We ran r²SCAN+rVV10//rev-vdW-DF2 on a layer of adsorbed CH3 on Si/Ti-terminated C54-phase TiSi2(131) (lattice parameters a < b < c) (slab area 1.11 × 10⁻¹⁴ cm² per cell) (remark: not checked against measurements; the surface itself rearranges; at best metastable in rev-vdW-DF2) and found that its mean adsorption energy per adsorbate (negative if bound) (11.8 per nm²) is -1.52 eV. We ran RPBE//rev-vdW-DF2 on CO/RuSi(110), CsCl-type, Ru/Si-terminated surface (slab area 0.97 × 10⁻¹⁴ cm² per cell) (remark: not checked against measurements; a forced packing, past saturation) and found that its mean adsorption energy per adsorbate (negative if bound) (13.4 per nm²) is -0.23 eV and its mean adsorption energy per adsorbate (negative if bound) (14.4 per nm²) is -0.03 eV. When NH3/δ-Ni2Si(100), Ni-terminated surface (lattice constants c > a > b) (slab area 1.05 × 10⁻¹⁴ cm² per cell) is calculated with r²SCAN+rVV10//rev-vdW-DF2 (remark: not checked against measurements; the program warned about an electronic state), the mean adsorption energy per adsorbate (negative if bound) (7.6 per nm²) is -0.66 eV. When an adsorbate layer of NO on NbSi2(10-12) with Si termination (slab area 1.53 × 10⁻¹⁴ cm² per cell) is calculated with RPBE//rev-vdW-DF2 (remark: not checked against measurements; the surface itself rearranges; at best metastable in rev-vdW-DF2; lies above a mixture of thinner and denser layers in rev-vdW-DF2), the mean adsorption energy per adsorbate (negative if bound) (9.1 per nm²) is -1.37 eV. We ran r²SCAN+rVV10//rev-vdW-DF2 on CO adsorbed on Rh(111) (slab area 1.01 × 10⁻¹⁴ cm² per cell) (remark: lies above a mixture of thinner and denser layers in rev-vdW-DF2; the slab's lower magnetic state isn't used) and found that its mean adsorption energy per adsorbate (negative if bound) (13.9 per nm²) is -1.80 eV. We ran rev-vdW-DF2 on adsorbed CO on the Si-terminated (112) surface of tetragonal WSi2 (slab area 1.24 × 10⁻¹⁴ cm² per cell) (remark: not checked against measurements; the surface itself rearranges; at best metastable in rev-vdW-DF2) and found that its mean adsorption energy per adsorbate (negative if bound) (8.0 per nm²) is -0.80 eV and its mean adsorption energy per adsorbate (negative if bound) (12.1 per nm²) is -0.59 eV. We ran optB88-vdW//rev-vdW-DF2 on an adlayer of CH3 on Si-terminated Mo5Si3(110) (1.01 nm² cell) (remark: not checked against measurements; the surface itself rearranges; a forced packing, past saturation) and found that its mean adsorption energy per adsorbate (negative if bound) (14.9 per nm²) is -0.90 eV. We ran optB88-vdW//rev-vdW-DF2 on AlCl adsorbed on Ni(111) (slab area 0.85 × 10⁻¹⁴ cm² per cell) (remark: not checked against measurements) and found that its mean adsorption energy per adsorbate (negative if bound) (9.4 per nm²) is -2.96 eV and its mean adsorption energy per adsorbate (negative if bound) (10.6 per nm²) is -2.74 eV. When CH3(ads) on HfN(100), mixed Hf–N termination (slab area 1.03 × 10⁻¹⁴ cm² per cell) is calculated with optB88-vdW//rev-vdW-DF2 (remark: not checked against measurements; the surface itself rearranges; at best metastable in rev-vdW-DF2; a forced packing, past saturation; the program warned about an electronic state), the mean adsorption energy per adsorbate (negative if bound) (13.6 per nm²) is -1.03 eV. We ran RPBE//rev-vdW-DF2 on NH3 adsorbed on Mo(110) (slab area 1.12 × 10⁻¹⁴ cm² per cell) and found that its mean adsorption energy per adsorbate (negative if bound) (0.9 per nm²) is -0.67 eV, its mean adsorption energy per adsorbate (negative if bound) (3.6 per nm²) is -0.51 eV, its mean adsorption energy per adsorbate (negative if bound) (5.3 per nm²) is -0.34 eV and its mean adsorption energy per adsorbate (negative if bound) (7.1 per nm²) is -0.19 eV. We ran optB88-vdW//rev-vdW-DF2 on an adlayer of cod on Al-terminated θ-CuAl2(001) (1.46 nm² cell, cod: 1,5-cyclooctadiene) (remark: not checked against measurements; the surface itself rearranges; a forced packing, past saturation) and found that its mean adsorption energy per adsorbate (negative if bound) (4.1 per nm²) is -0.57 eV and its mean adsorption energy per adsorbate (negative if bound) (4.8 per nm²) is 0.63 eV. When an adsorbate layer of CO on Mo3Si(110) with Si termination (slab area 1.35 × 10⁻¹⁴ cm² per cell) is calculated with optB88-vdW//rev-vdW-DF2 (remark: not checked against measurements), the mean adsorption energy per adsorbate (negative if bound) (0.7 per nm²) is -1.66 eV, the mean adsorption energy per adsorbate (negative if bound) (3.0 per nm²) is -1.67 eV, the mean adsorption energy per adsorbate (negative if bound) (5.9 per nm²) is -1.64 eV and the mean adsorption energy per adsorbate (negative if bound) (11.8 per nm²) is -1.10 eV. When an adlayer of NH3 on Sc/Si-terminated ScSi(010) (axes c < a < b) (1.16 nm² cell) is calculated with rev-vdW-DF2 (remark: not checked against measurements), the mean adsorption energy per adsorbate (negative if bound) (0.9 per nm²) is -1.03 eV and the mean adsorption energy per adsorbate (negative if bound) (3.4 per nm²) is -0.99 eV. We ran rev-vdW-DF2 on Mo/N-terminated β-Mo2N(001) with an adsorbed layer of CO (slab area 1.08 × 10⁻¹⁴ cm² per cell) (remark: not checked against measurements; a forced packing, past saturation) and found that its mean adsorption energy per adsorbate (negative if bound) (15.7 per nm²) is -0.97 eV. When an adlayer of NO on Si-terminated NiSi2(111) (1.15 nm² cell) is calculated with r²SCAN+rVV10//rev-vdW-DF2 (remark: not checked against measurements; the surface itself rearranges; lies above a mixture of thinner and denser layers in rev-vdW-DF2; may be too high, as it was run without spin), the mean adsorption energy per adsorbate (negative if bound) (3.5 per nm²) is -1.72 eV and the mean adsorption energy per adsorbate (negative if bound) (5.2 per nm²) is -1.98 eV. When CO adsorbed on W(110) (slab area 1.14 × 10⁻¹⁴ cm² per cell) is calculated with r²SCAN+rVV10//rev-vdW-DF2 (remark: a forced packing, past saturation), the mean adsorption energy per adsorbate (negative if bound) (17.6 per nm²) is -1.25 eV. We ran r²SCAN+rVV10//rev-vdW-DF2 on an adlayer of chd on Al-terminated RuAl(100) (1.07 nm² cell, chd: 1,3-cyclohexadiene) (remark: not checked against measurements) and found that its mean adsorption energy per adsorbate (negative if bound) (0.9 per nm²) is -1.69 eV, its mean adsorption energy per adsorbate (negative if bound) (1.9 per nm²) is -1.74 eV and its mean adsorption energy per adsorbate (negative if bound) (2.8 per nm²) is -1.77 eV. When an adlayer of CH3 on Ru(10-15) (1.35 nm² cell) is calculated with r²SCAN+rVV10//rev-vdW-DF2 (remark: at best metastable in rev-vdW-DF2), the mean adsorption energy per adsorbate (negative if bound) (11.8 per nm²) is -1.77 eV. We ran RPBE//rev-vdW-DF2 on an adsorbate layer of CO on Al3Ti(110) with Al termination (slab area 1.4 × 10⁻¹⁴ cm² per cell) (remark: not checked against measurements; the surface itself rearranges) and found that its mean adsorption energy per adsorbate (negative if bound) (6.4 per nm²) is -0.49 eV and its mean adsorption energy per adsorbate (negative if bound) (8.6 per nm²) is -0.40 eV. When an adsorbate layer of CH3 on Al3Ta(110) with Al termination (slab area 1.4 × 10⁻¹⁴ cm² per cell) is calculated with rev-vdW-DF2 (remark: not checked against measurements), the mean adsorption energy per adsorbate (negative if bound) (0.7 per nm²) is -2.13 eV, the mean adsorption energy per adsorbate (negative if bound) (2.9 per nm²) is -2.06 eV, the mean adsorption energy per adsorbate (negative if bound) (4.3 per nm²) is -2.02 eV, the mean adsorption energy per adsorbate (negative if bound) (5.7 per nm²) is -1.96 eV, the mean adsorption energy per adsorbate (negative if bound) (7.2 per nm²) is -1.90 eV and the mean adsorption energy per adsorbate (negative if bound) (8.6 per nm²) is -1.81 eV. When the PF3(ads) layer on hex-MoSi2(10-11) (Si-term.) (slab area 1.07 × 10⁻¹⁴ cm² per cell) is calculated with r²SCAN+rVV10//rev-vdW-DF2 (remark: not checked against measurements), the mean adsorption energy per adsorbate (negative if bound) (0.9 per nm²) is -1.36 eV, the mean adsorption energy per adsorbate (negative if bound) (1.9 per nm²) is -1.31 eV and the mean adsorption energy per adsorbate (negative if bound) (2.8 per nm²) is -1.20 eV. When CH3 adsorbed on Cu(111) (slab area 0.9 × 10⁻¹⁴ cm² per cell) is calculated with optB88-vdW//rev-vdW-DF2 (remark: at best metastable in rev-vdW-DF2; a forced packing, past saturation), the mean adsorption energy per adsorbate (negative if bound) (11.1 per nm²) is -1.08 eV. We ran rev-vdW-DF2 on a CO overlayer on the Si-terminated (011) face of PtSi (b < a < c axis setting) (slab area 1.58 × 10⁻¹⁴ cm² per cell) (remark: not checked against measurements; the surface itself rearranges; at best metastable in rev-vdW-DF2) and found that its mean adsorption energy per adsorbate (negative if bound) (7.6 per nm²) is -0.59 eV and its mean adsorption energy per adsorbate (negative if bound) (10.8 per nm²) is -0.36 eV. We ran optB88-vdW//rev-vdW-DF2 on CH3(ads) on NiAl(110), mixed Al–Ni termination (slab area 0.94 × 10⁻¹⁴ cm² per cell) (remark: not checked against measurements; lies above a mixture of thinner and denser layers in rev-vdW-DF2) and found that its mean adsorption energy per adsorbate (negative if bound) (3.2 per nm²) is -1.65 eV, its mean adsorption energy per adsorbate (negative if bound) (5.3 per nm²) is -1.68 eV and its mean adsorption energy per adsorbate (negative if bound) (6.4 per nm²) is -1.68 eV.